DD-RSH-CAM run on α-germanium selenide, In incorporated on the Ge sublattice (remark: may be too deep; a charge may not be stable; this method missed its lab check) finished: (0/-1) defect level above the top of the valence band = 0.47 eV, (0/-1) defect level below the bottom of the conduction band = 0.82 eV
ωB97X-D3(BJ) run on gas-phase abstraction MoH2Cp2 + OH → MoHCp2 + H2O finished: R_Mo–H (reacting bond in reactant 1) = 1.67 Å, MBO(Mo–H) for the reacting bond in the first reactant = 0.84, Hirshfeld charge of Mo in the first reactant = 0.35 e
r²SCAN on HSE06 geometries run on ordered Hf0.5Zr0.5O2 (space group Pc), C incorporated on the O sublattice next to an O vacancy, polar orthorhombic phase, Hf and Zr in alternate (001) planes, charge -1, spin 1/2, on the O site with 1 Hf and 2 Zr at a mean 2.11 Å and the O site with 2 Hf and 2 Zr at a mean 2.19 Å, about C1 symmetry, nucleus: Hf with 6 O at 2.09 to 2.29 Å and 1 C at 2.15 Å, 6.14 Å from the atom with the most spin (remark: this charge is never the stable one) finished: Voronoi spin population of the atom = 0.020 electrons
ωB97M-V//ωB97X-D3(BJ) run on H-loss channel forming AsF2⁻ in DEA to gaseous AsHF2 (remark: not checked against measurements) finished: thermochemical reaction threshold ΔE(0 K) = 1.66 eV
ωB97M-V//ωB97X-D3(BJ) run on gaseous NiCl2(AsH3), name: (arsine)dichloronickel finished: spin multiplicity of the ground state = 3
r²SCAN+rVV10 run on antipolar orthorhombic (Pbca) Hf0.5Zr0.5O2 with Bi on 12.5% of the cation sites and compensating vacancies on 3.12% of the O sites, stress-free, one quasi-random Hf14Zr14Bi4O62 cell finished: effective coordination number of O = 3.3, mean bond length around O = 2.147 Å
r²SCAN+rVV10 run on free-standing (111) slab of monoclinic (P21/c) HfO2 with 5 cation layers, with 4 HF taken up on each face per 49 Å² cell (remark: not checked against measurements) finished: surface formation energy (mean of both faces, relative to the crystal and free HF at 0 K) = -0.84 J m⁻², relative energy ΔE taking the bulk m-phase (P21/c) and isolated HF at 0 K as zero = -254.0 meV per cation, energy of adsorption on the initially bare film, per HF (negative when energetically favoured) = -1.947 eV
HSE06 ΔSCF on r²SCAN+rVV10 geometries run on dimerized (100) surface of Si0.5Ge0.5 with (2×1) periodicity and one hydrogen atom adsorbed on each dimer atom, C atom (in C12H15Ru; bonded to H, 2 C and Ru; one of 7 alike) of reacted (benzene)(1,3-cyclohexadiene)ruthenium (turned into C12H15Ru (with H from the slab, on Si)), coverage 0.82 per nm² (remark: its lab check passed, but had no case like this; one random arrangement of the alloy; other products may be lower) finished: C 1s XPS peak position on a binding-energy scale zeroed at the adsorbate-free surface's vacuum level and calibrated with one measured line = 289.40 eV
rev-vdW-DF2 run on AlH2(CH3O) adsorbed on Al-terminated Al3Ta(110) finished: ΔZPVE on adsorption = 0.05 eV, sum of net atomic Bader charges over the adsorbate = -0.78 e, ΔΦ (after minus before adsorption) at one adsorbate per 1.4 nm² = -0.09 eV, top harmonic vibrational frequency of the adsorbed species = 3020 cm^-1
DFT-r2SCAN run on MnP-type NiSi with P substituted on Si sites at the (110) twin boundary, most stable site, one solute atom per 0.68 nm² finished: shortest P–Ni interatomic distance involving the solute = 2.23 Å, shortest P–Si interatomic distance involving the solute = 2.58 Å, Bader charge of the phosphorus solute = -0.42 e, Voronoi volume of the P solute = 12.3 Å³
scalar-relativistic r²SCAN run on two-atom system of uncharged Ir and Pb in free space, lowest electronic state found, spin-unrestricted (remark: spin-contaminated, so the true ground state's may differ) finished: number of spin-up minus spin-down electrons with the atoms 0.45 Å apart = 1
transition-state theory on ωB97M-V//r²SCAN+rVV10 run on methylated amorphous SiO2 with 2.8 Si-CH3/nm² and 1.4 OH/nm² (model of SiOCH), reaction O-H* + TiBr4 → O-TiBr3* + HBr, 1.45 nm² cell, gas at 10 Pa (remark: not checked against measurements; one patch of a glass that a learned potential made; the slab may have a lower form) finished: Arrhenius activation energy of the gaseous product's desorption step, 250 °C = 0.24 eV, log10 of the first-order rate constant for desorption of the gaseous product in s⁻¹ at 250 °C = 11.6
r²SCAN+rVV10//rev-vdW-DF2 run on SiH3Br adsorbed on the Si-terminated NbSi2(10-12) surface (remark: the same calculation in rev-vdW-DF2 missed its lab check) finished: E_ad (negative = bound) = -1.03 eV, ΔE_f (vs. SiH4(g), HBr(g), H2(g)) = -1.80 eV
binary-encounter-Bethe (BEB) theory on Hartree-Fock orbitals with an ωB97M-V threshold run on gaseous IrCl(OH), name: chloro(hydroxo)iridium (remark: not checked against measurements; its ionization threshold is unsure; Hartree-Fock's electronic state may differ from DFT's) finished: electron-impact TICS at 10 eV = 0.0161 Å², electron-impact TICS at 12 eV = 0.168 Å², electron-impact TICS at 15 eV = 1.09 Å², electron-impact TICS at 20 eV = 3.22 Å², electron-impact TICS at 30 eV = 6.27 Å², electron-impact TICS at 50 eV = 8.89 Å²
DD-PBE0 run on interstitial H in amorphous In-Ga-O with an In/Ga atomic ratio of 1/1, 180-atom sample no. 7, Fermi level at the conduction band minimum, against ½H2 (remark: a learned potential made the glass; not checked against measurements; includes a lasting rearrangement of the glass) finished: ΔE_f of OH adjacent to two trapped electrons at its lowest-energy site (q = -1) = -0.46 eV
r²SCAN+rVV10 run on clean Ru(0001) surface, reaction Ru(dmbd)(CO)3 → C9H9O3Ru* + H* (by C-H scission; Ru(dmbd)(CO)3 = tricarbonyl(2,3-dimethylbutadiene)ruthenium) at a full inhibitor layer of 3-hexyne (bound by hexyne → C6H9* + ½ H2; 3.2 per nm²), less one molecule per cell,, 1.57 nm² cell finished: reacting C-H distance at the transition state = 1.67 Å, reacting H-Ru distance at the transition state = 1.76 Å, reacting C-Ru distance at the transition state = 2.39 Å
DFT-HSE06 run on unsaturated bond on a C atom bonded to three Si atoms, close to the interface of SiO2 on the polar faces of 4H-SiC, model 4, 1.0 Å into the 4H-SiC from interface 2, the C face, (000-1), of 4H-SiC against SiO2 (remark: one site in one model; one charge is only metastable; this method failed its lab check) finished: ε_vert(+1 → 0) − E_VBM of 4H-SiC = 0.27 eV, energy gained by relaxing the defect in charge state 0 from the geometry of charge state +1 = 0.47 eV, mass-weighted atomic displacement on charge capture or emission, ΔQ (+1/0) = 1.3 amu^½ Å
HSE06 on r²SCAN+rVV10 geometries run on perovskite-structured SrTiO3, (111) film clamped to the lattice of BaSnO3, space group Cc (remark: not checked against measurements) finished: calculated bandgap = 3.98 eV
HSE06 (partly with r²SCAN force constants) + T-matrix and Boltzmann transport run on diamond cubic Si (space group Fd-3m), Pt on Si's site, charge +1, 1 unpaired electron, no free-carrier scattering, 1e20 defects/cm³ (remark: the same calculation in r2SCAN missed its lab check on dopants that give free carriers; leaves out scattering by the defect's spin or reorientation; rough, as its electronic state depends on the k-points) finished: phonon thermal conductivity degradation (T = 300 K) = 76 %, excess thermal resistivity at 300 K = 19 m K/kW
ωB97M-V/C-PCM//B3LYP-D4 with no outer waters and a literature proton hydration energy run on deprotonation of [Cr(OH)(H2O)5]²⁺ in water to give [Cr(OH)2(H2O)4]⁺ and H⁺ (remark: the same calculation in ωB97M-V/SMD missed its lab check) finished: −log₁₀ K_a (T = 25 °C) = -3.9
PBE0-D3(BJ)//ωB97X-D3(BJ) run on the gas-phase ion-pair formation e⁻ + Nb(NMe2) → Nb⁺ + NMe2⁻ + e⁻ (remark: not checked against measurements; an atom's spin-orbit lowering may be too small) finished: thermochemical reaction threshold ΔE(0 K) = 9.85 eV
r²SCAN+rVV10 run on bare Mo(110), reaction Mo(CO)6 → Mo(CO)5* + CO* at a full inhibitor layer of pivalic acid (bound by tBuCOOH → C5H9O* + O* + ½ H2; 2.6 per nm²), less one molecule per cell,, 1.54 nm² cell finished: shorter forming-or-breaking Mo-C distance at the TS = 2.42 Å, larger reactive Mo-C separation at the transition state = 2.62 Å, transition-state Mo–Mo separation at the reaction centre = 2.97 Å
CCSD(T)//ωB97X-D3(BJ) run on gas-phase dissociative electron attachment e⁻ + Si(O)MeCl → Si(O)Me + Cl⁻ (remark: not checked against measurements) finished: thermochemical reaction threshold ΔE(0 K) = 1.02 eV
ωB97M-V/SMD//B3LYP-D4 run on first transition state in the aqueous cleavage of the Ge-Ge bond of GeH(SiH3)2-GeH3 (a cluster model of SiGe) by F⁻, 3 further explicit waters, etchant at 1 mol/L, direct path with no adduct; at this point: Ge-F forms, Ge-O forms and Ge-Ge breaks finished: Wiberg index of the scissile Ge–Ge bond to the leaving group = 0.04, partial charge on the central Ge from IAO population analysis = 0.50 e, IAO partial charge of the leaving germanium atom = -0.37 e